DFT results

With r2SCAN, we obtain for Au at the Ga position in monoclinic Ga₂O₃ (charge -2, on the Ga site with 6 O at 1.94 to 2.07 Å, atom: Ga with 6 O at 1.87 to 2.06 Å, 3.1 Å from the defect) a ground-state Bader charge of Ga of 2.01 e and a Bader charge difference Δq of Ga (defective minus pristine crystal) of 0.01 e. With r2SCAN, we obtain for an added Ga atom in Ta2N (P-31m) (having taken the site of one N, which it pushed off) a Bader charge on Ga of -1.17 e, a local magnetic moment on Ga of 0 μ_B, an Ω_rel of 18.3 Å3, a minimum Ga-Ta distance of 2.36 Å and a minimum Ga-N distance of 2.68 Å. With r2SCAN, we obtain for a defect pair of N at the As position and Ga on the As site in zinc-blende GaAs (in the q = -2 charge state) a Ga Bader charge (one atom, 1.1 Å from the defect center) of 0.60 e, a Ga Bader charge (one atom, 2.0 Å from the defect center) of -0.04 e, a mean Bader charge on 2 Ga atoms at 2.8 Å from the defect centre of 0.87 e, a mean Bader charge on 2 Ga atoms at 3.2 Å from the defect centre of 0.43 e, a mean Bader charge on 2 As atoms at 3.4 Å from the defect centre of -0.68 e and a Ga Bader charge (one atom, 3.8 Å from the defect center) of 0.88 e. Calculations on a surface Ga atom (bonded to 3 N, and to F of the adsorbate; 0.1 Å above the adsorbate-free surface's top heavy atom) beside reacted NF3 (split into N2 (with N from the slab, on Ga) and 3 × F (on Ga)) on pristine GaN(101̄0) (coverage 1.01 × 10¹⁴ cm⁻²) with r2SCAN on r2SCAN+rVV10 geometries (remark: other products may be lower) yield a Bader charge on Ga in the ground state of 1.73 e and a Bader charge on Ga in the core-hole state, including the charge of the hole of 2.08 e.